Computed values

* monoclinic VTe2(001) (C2/m), Te termination above V: r2SCAN+rVV10 specific surface energy 0.20 J/m2
* orthorhombic MgCd3O4 (Pmmm), Cl atom occupying an O lattice site (ClO), site 2s at 0.5 0 0.22: HSE06 (remark: further charges may be stable) (+/0) thermodynamic transition level above the valence band edge 1.29 eV, (+/0) thermodynamic transition level below the conduction band edge 0.00 eV
* Hg2BeTe3 (Cmc21), (110) surface, ending in Te over HgBeTe, from the bulk band edges: HSE06 CBM depth below vacuum 4.09 eV
* rhombohedral La3YO6 (R-3): r²SCAN average volume per atom 17.5 Å3/atom
* tetragonal NaCuO (I4/mmm), neutral vacancy on the Na sublattice (VNa), Na-rich: r²SCAN E_f 2.87 eV
* CuAu-ordered GaAlAs2 (P-4m2), Al migration by the interstitial mechanism, charge: 3, path: the easiest that leads in all three directions: r2SCAN on a learned potential's paths migration energy for three-dimensional diffusion 1.10 eV
* monoclinic ZrO2 (P21/c), La–H complex (La_{Zr}–H_{i}): HSE06 complex binding energy for La_{Zr}^× + H_{i}^• → (La_{Zr}–H_{i})^• (> 0 is attractive) 0.17 eV, complex binding energy for La_{Zr}′ + H_{i}^• → (La_{Zr}–H_{i})^× (> 0 is attractive) 0.40 eV, complex binding energy for La_{Zr}′ + H_{i}′ → (La_{Zr}–H_{i})′′ (> 0 is attractive) 0.12 eV
* Cd0.625Pb0.375S (P63/mmc), random alloy: HSE06 (remark: The cell didn't keep the structure that is given, since the atoms of one kind of site moved 0.66 Å together, its atoms lie 0.49 Å (rms) from their sites and it was strained by 34%, so its values are those of a distorted form) computed band gap with SOC 1.58 eV
* Sr2ZnGe2O7 (P-421m), (100) surface, ending in half a plane of ZnO over O, from the bulk band edges: HSE06 CBM depth below vacuum 2.31 eV
* tetragonal MgGa2SiAs4 (I-42m), vacancy on the Ga sublattice (VGa), in the growth that favours it most: r2SCAN with HSE06 band edges (remark: further charges may be stable) E_form at the VBM (q = +3) 1.77 eV, E_form at the VBM (q = +2) 1.86 eV, E_form at the VBM (q = +1) 1.87 eV, E_form at the VBM (q = 0) 2.78 eV, E_form at the VBM (q = -1) 3.44 eV, E_form at the VBM (q = -2) 3.96 eV
* monoclinic BaSnS2(010) (P21/c), BaS termination above Sn: r2SCAN+rVV10 isotropic surface stress f (tensile positive) 0.4 N/m
* tetragonal MgHg2Cd2Se5 (I-4m2), vacancy on the Cd sublattice (VCd): HSE06 (2+/2-) thermodynamic transition level above the valence band edge 0.54 eV, (2+/2-) thermodynamic transition level below the conduction band edge 0.43 eV